hexagonal AuYSi (P6₃mc, no. 186), neutral Au vacancy, 24-atom simulation cell by hybrid DFT (HSE06) → density of states within about 0.4 eV of the Fermi level 0.268 states/eV per atom
tetragonal La₄CaTe₅ (I4/m, no. 87), substitutional P on the Te site (next to 1 Ca and 5 La), substituted fraction x = 1/15 by MS-PBEl → density of states within about 0.4 eV of the Fermi level 0.532 states/eV per atom
monoclinic BiIn₂O₅ (C2/c, no. 15) by BEEF-vdW (remark: doubtful: the cell's symmetry or starting geometry may have kept it from a lower structure) → density of states within about 0.4 eV of the Fermi level 0.261 states/eV per atom
tetragonal Al₅CoNi (P4/mmm, no. 123) by DFT (LDA) → density of states within about 0.4 eV of the Fermi level 0.348 states/eV per atom
monoclinic Al₅Mg₇Sr (Cm, no. 8), neutral Mg vacancy (next to 5 Al, 8 Mg and 1 Sr), 26-atom simulation cell by DFT (r2SCAN) → density of states within about 0.4 eV of the Fermi level 0.387 states/eV per atom
monoclinic ordered In₀.₇₅Ga₀.₂₅Sb (C2, no. 5), neutral In vacancy (site 2 of 2), 24-atom simulation cell by DFT (r2SCAN) → density of states within about 0.4 eV of the Fermi level 0.409 states/eV per atom
trigonal Al₂Cu₃NiHf₂ (P3m1, no. 156), substitutional W on the Hf site (14-fold site), substituted fraction x = 1/8 by r2SCAN+SOC → density of states within about 0.4 eV of the Fermi level 0.394 states/eV per atom
eta2-AlCu (C2/m), Ga substituting for Cu (site 2 of 3), 10% Ga by DFT (r2SCAN) → density of states within about 0.4 eV of the Fermi level 0.215 states/eV per atom
hexagonal Cu₂Au (P6₃/mmc, no. 194), neutral C in an interstitial position, 36-atom simulation cell by hybrid DFT (HSE06) → density of states within about 0.4 eV of the Fermi level 0.236 states/eV per atom
monoclinic ordered Zr₀.₂Ti₀.₈ (C2/m, no. 12), substitutional Sc on the Ti site, substituted fraction x = 1/24 by DFT (LDA) → density of states within about 0.4 eV of the Fermi level 1.617 states/eV per atom
monoclinic Pt₂SnVSe₈ (C2/m, no. 12) by BEEF-vdW → density of states within about 0.4 eV of the Fermi level 0.474 states/eV per atom, largest spin moment on one atom 1.595 μB
L12 Pt3In (Pm-3m), Fe substituting for In, 1 in 8 by DFT (LDA) → density of states within about 0.4 eV of the Fermi level 0.910 states/eV per atom, largest spin moment on one atom 0.001 μB, spin polarisation near the Fermi level 1.22 %
kotulskite (palladium monotelluride) (P6₃/mmc, no. 194), substitutional Br on the Te site, substituted fraction x = 1/24 by DFT (r2SCAN) (remark: doubtful) → density of states within about 0.4 eV of the Fermi level 0.441 states/eV per atom
Fe2PtNi (I4/mmm), Zn substituting for Fe, 1 in 16 by DFT-PBEsol → density of states within about 0.4 eV of the Fermi level 0.793 states/eV per atom, spin polarisation near the Fermi level -26.33 %, largest spin moment on one atom 2.764 μB
tetragonal ZnScMg₂ (I4/mmm, no. 139), substitutional La on the Sc site, substituted fraction x = 1/10 by DFT-PBEsol → density of states within about 0.4 eV of the Fermi level 0.532 states/eV per atom
CrPd6Sn (P4/mmm), neutral Sn vacancy, 32-atom cell by DFT-PBEsol → density of states within about 0.4 eV of the Fermi level 1.043 states/eV per atom, spin polarisation near the Fermi level 39.35 %, net spin moment of the cell 9.835 μB, largest spin moment on one atom 2.762 μB
MnCu3Te4 (P-43m), neutral Cu vacancy, 32-atom cell by DFT (r2SCAN) → density of states within about 0.4 eV of the Fermi level 0.649 states/eV per atom, spin polarisation near the Fermi level 12.16 %, net spin moment of the cell 10.67 μB, largest spin moment on one atom 3.899 μB
monoclinic CoIr₂ (C2/m, no. 12), substitutional Mn on the Co site, x_Mn = 16.7% by DFT (r2SCAN) → density of states within about 0.4 eV of the Fermi level 0.997 states/eV per atom, spin polarisation near the Fermi level -1.68 %, net spin moment of the cell 14.92 μB, largest spin moment on one atom 3.513 μB
trigonal AlMgSrSi₃ (P3m1, no. 156) by WC → density of states within about 0.4 eV of the Fermi level 0.376 states/eV per atom
trigonal Mn₃Se₄Te₂ (P3m1, no. 156) by rVV10 → density of states within about 0.4 eV of the Fermi level 0.622 states/eV per atom, spin polarisation near the Fermi level -6.43 %, largest spin moment on one atom 3.143 μB
trigonal Sn₂AsTe (P-3m1, no. 164), neutral Sn vacancy (next to 6 Te), 36-atom simulation cell by r2SCAN+SOC → density of states within about 0.4 eV of the Fermi level 0.426 states/eV per atom
Ru3Rh2CoAl6 (Immm), neutral Rh vacancy, 24-atom cell by DFT-PBEsol → density of states within about 0.4 eV of the Fermi level 0.449 states/eV per atom
monoclinic ZrSc₃ (C2/m, no. 12), substitutional Lu on the Sc site (site 1 of 3), substituted fraction x = 1/24 by DFT-PBEsol → density of states within about 0.4 eV of the Fermi level 1.470 states/eV per atom
tetragonal InAuRh₂ (P4/mmm, no. 123) by DFT (LDA) → density of states within about 0.4 eV of the Fermi level 0.876 states/eV per atom